Computed values

DFT (r2SCAN) gives GaRu5Mo2B2 (space group #127) a reflectivity (450 nm) of 56 %, a reflectivity (550 nm) of 55 %, a reflectivity (633 nm) of 59 % and a reflectivity (650 nm) of 59 %.
DFT (r2SCAN) gives Ta5B2As (space group #140) a reflectivity (450 nm) of 48 %, a reflectivity (550 nm) of 51 %, a reflectivity (633 nm) of 53 % and a reflectivity (650 nm) of 53 %.
DFT (r2SCAN) gives Al3PdSr2 (space group #194) a reflectivity (450 nm) of 56 %, a reflectivity (550 nm) of 50 %, a reflectivity (633 nm) of 50 % and a reflectivity (650 nm) of 50 %.
r2SCAN+rVV10 gives GaBi (space group P4/nmm) a reflectivity (450 nm) of 70 %, a reflectivity (550 nm) of 56 %, a reflectivity (633 nm) of 52 % and a reflectivity (650 nm) of 52 %.
r2SCAN+rVV10 gives HfCaSb2 (space group #160) a reflectivity (450 nm) of 38 %, a reflectivity (550 nm) of 35 %, a reflectivity (633 nm) of 35 % and a reflectivity (650 nm) of 37 %.
DFT (r2SCAN) predicts that Sr3BaNa8 (space group #156) has a reflectivity (450 nm) of 75 %, a reflectivity (550 nm) of 82 %, a reflectivity (633 nm) of 83 % and a reflectivity (650 nm) of 84 %.
DFT (r2SCAN) gives NdPt5 (space group P6/mmm) a reflectivity (450 nm) of 59 %, a reflectivity (550 nm) of 66 %, a reflectivity (633 nm) of 63 % and a reflectivity (650 nm) of 63 %.
DFT (r2SCAN) gives AlZn5La2 (space group #63) a reflectivity (450 nm) of 58 %, a reflectivity (550 nm) of 58 %, a reflectivity (633 nm) of 56 % and a reflectivity (650 nm) of 56 %.
DFT (r2SCAN) predicts that PtCa2Si2 (space group #12) has a reflectivity (450 nm) of 36 %, a reflectivity (550 nm) of 46 %, a reflectivity (633 nm) of 50 % and a reflectivity (650 nm) of 50 %.
DFT (r2SCAN) predicts that Ti2MoZn (space group P4/mmm) has a reflectivity (450 nm) of 58 %, a reflectivity (550 nm) of 59 %, a reflectivity (633 nm) of 58 % and a reflectivity (650 nm) of 58 %.
DFT (r2SCAN) predicts that PdSr2Ge (space group #38) has a reflectivity (450 nm) of 40 %, a reflectivity (550 nm) of 43 %, a reflectivity (633 nm) of 50 % and a reflectivity (650 nm) of 50 %.
DFT (r2SCAN) gives Zr4O (space group R-3) a reflectivity (450 nm) of 52 %, a reflectivity (550 nm) of 56 %, a reflectivity (633 nm) of 57 % and a reflectivity (650 nm) of 57 %.
DFT (r2SCAN) predicts that AlZn2MgY4 (space group #166) has a reflectivity (450 nm) of 53 %, a reflectivity (550 nm) of 53 %, a reflectivity (633 nm) of 50 % and a reflectivity (650 nm) of 50 %.
DFT (r2SCAN) gives Pd2ScLaGe2 (space group #164) a reflectivity (450 nm) of 45 %, a reflectivity (550 nm) of 40 %, a reflectivity (633 nm) of 41 % and a reflectivity (650 nm) of 43 %.
DFT (r2SCAN) gives SnZnCo2 (space group #225) a reflectivity (450 nm) of 38 %, a reflectivity (550 nm) of 47 %, a reflectivity (633 nm) of 47 % and a reflectivity (650 nm) of 47 %.
DFT (r2SCAN) gives RhY2As2 (space group #194) a reflectivity (450 nm) of 33 %, a reflectivity (550 nm) of 30 %, a reflectivity (633 nm) of 34 % and a reflectivity (650 nm) of 33 %.
DFT (r2SCAN) predicts that Zn3Pt2Ba3 (space group #63) has a reflectivity (450 nm) of 38 %, a reflectivity (550 nm) of 52 %, a reflectivity (633 nm) of 60 % and a reflectivity (650 nm) of 59 %.
DFT (r2SCAN) gives Sc8Ge3BiTe4 (space group #166) a reflectivity (450 nm) of 39 %, a reflectivity (550 nm) of 39 %, a reflectivity (633 nm) of 46 % and a reflectivity (650 nm) of 47 %.
DFT (r2SCAN) predicts that Pt6Zn5Ga (space group Immm) has a reflectivity (450 nm) of 49 %, a reflectivity (550 nm) of 54 %, a reflectivity (633 nm) of 58 % and a reflectivity (650 nm) of 58 %.
DFT (r2SCAN) predicts that ZnCu4Sc (space group #216) has a reflectivity (450 nm) of 56 %, a reflectivity (550 nm) of 64 %, a reflectivity (633 nm) of 66 % and a reflectivity (650 nm) of 68 %.
DFT (r2SCAN) gives Mo5W6Nb (space group #71) a reflectivity (450 nm) of 55 %, a reflectivity (550 nm) of 56 %, a reflectivity (633 nm) of 58 % and a reflectivity (650 nm) of 58 %.
DFT (r2SCAN) gives IrPd3Pt12 (space group P4/mmm) a reflectivity (450 nm) of 73 %, a reflectivity (550 nm) of 77 %, a reflectivity (633 nm) of 79 % and a reflectivity (650 nm) of 79 %.
DFT (r2SCAN) predicts that AuCu4La (space group #216) has a reflectivity (450 nm) of 52 %, a reflectivity (550 nm) of 60 %, a reflectivity (633 nm) of 47 % and a reflectivity (650 nm) of 43 %.
DFT (r2SCAN) gives Pd6ThY (space group #123) a reflectivity (450 nm) of 55 %, a reflectivity (550 nm) of 53 %, a reflectivity (633 nm) of 53 % and a reflectivity (650 nm) of 53 %.
DFT (r2SCAN) gives SnPrLi (space group #186) a reflectivity (450 nm) of 38 %, a reflectivity (550 nm) of 44 %, a reflectivity (633 nm) of 50 % and a reflectivity (650 nm) of 50 %.
DFT (r2SCAN) gives GaY3C3 (space group #51) a reflectivity (450 nm) of 42 %, a reflectivity (550 nm) of 39 %, a reflectivity (633 nm) of 38 % and a reflectivity (650 nm) of 39 %.
r2SCAN+rVV10 predicts that Ni2TaTe2S (space group #11) has a reflectivity (450 nm) of 42 %, a reflectivity (550 nm) of 41 %, a reflectivity (633 nm) of 41 % and a reflectivity (650 nm) of 41 %.
r2SCAN+rVV10 predicts that Sc2LiTe3 (space group #71) has a reflectivity (450 nm) of 36 %, a reflectivity (550 nm) of 30 %, a reflectivity (633 nm) of 27 % and a reflectivity (650 nm) of 26 %.
DFT (r2SCAN) gives Na3AgGe (space group Cmcm) a reflectivity (450 nm) of 53 %, a reflectivity (550 nm) of 49 %, a reflectivity (633 nm) of 53 % and a reflectivity (650 nm) of 53 %.
DFT (r2SCAN) gives SnZrY (space group #129) a reflectivity (450 nm) of 49 %, a reflectivity (550 nm) of 53 %, a reflectivity (633 nm) of 47 % and a reflectivity (650 nm) of 47 %.
DFT (r2SCAN) gives Zr3ScO (space group #221) a reflectivity (450 nm) of 55 %, a reflectivity (550 nm) of 66 %, a reflectivity (633 nm) of 59 % and a reflectivity (650 nm) of 58 %.
r2SCAN+rVV10 gives NiLa2Se (space group #63) a reflectivity (450 nm) of 41 %, a reflectivity (550 nm) of 45 %, a reflectivity (633 nm) of 47 % and a reflectivity (650 nm) of 48 %.